Computed values

compound, symmetry, method, average volume per atom [A^3/atom]
RbAgS, "P63/mmc, no. 194", vdW-DF3-opt2, 26.5